Simulation summary

crystal; symmetry; case; functional; remark; result; experimental value
AgZn2InSe4; I-42m; -; r²SCAN; -; softest optical mode frequency at q = 0 (negative if unstable) 45.05 cm⁻¹; -
tetragonal BiInO2S; P4mm, no. 99; -; PBEsol; -; "softest optical mode frequency at q = 0 (negative if unstable) 80.32 cm⁻¹; ε_∞ (isotropic average) 7.118; polarization-averaged long-wavelength refractive index 2.668; double refraction (n_e − n_o) -0.256"; -
LiVS3; Cm; -; r²SCAN; -; reciprocal of the direction-averaged inverse hole effective mass 1.710 m_0; -
rhombohedral lanthanum ferrite; -; -; HSE12; -; largest local magnetic moment (spin contribution) 4.239 μB; LaFeO3 (Pnma): ordered moment 4.6 μB (for Fe)
β1-trinickel silicide; -; +4.5% shear strain between [110] and [001]; HSE12s; -; "average DOS within approximately ±0.2 eV of the Fermi level 0.375 states/eV per atom; Fermi velocity averaged over the Fermi surface 2.020 10⁵ m/s; strain-induced change in total energy 8.510 meV atom⁻¹; τ_shear 5.828 GPa"; -
rhombohedral LiLa2FeO6; R-3, no. 148; -; PBEsol; not the ground state; largest local magnetic moment (spin contribution) 2.230 μB; -
orthorhombic Na3Li3TePo2; Imm2, no. 44; +0.75% uniaxial strain along [001]; SCAN; -; mean atomic volume 29.1 Å³/atom; -
orthorhombic Al3PAsSb; C2221, no. 20; at 4.5 GPa; PET-OMat-S+D3(BJ) (machine-learned potential); -; mean atomic volume 22.4 Å³/atom; -
trigonal Sr2CoZnO2Se2; P3m1, no. 156; -1% uniaxial strain along [11-20]; HSE06; "not the ground state; without LO-TO splitting"; maximum zone-center phonon frequency (no LO-TO splitting) 630 cm⁻¹; -
rhombohedral Pb6SnS7; R-3m, no. 166; -; PET-MAD-S 1.6 (machine-learned potential); -; bulk modulus 56 GPa; -
orthorhombic Pb3Sn2Se5; Immm, no. 71; -; r2SCAN+rVV10; doubtful: it includes the strain energy of another functional's geometry; formation enthalpy -0.57 eV/atom; -
orthorhombic ScTiNO2; I212121, no. 24; -; PBEsol; -; formation enthalpy -2.67 eV/atom; -